Computed values

- Hf3ZnO (space group Cmcm): r2SCAN+rVV10 density 12.79 g/cc, energy relative to competing phases 32 meV/atom, cohesive energy of the solid 6.18 eV per atom, electronic density of states at the Fermi level N(EF) 0.51 per eV per atom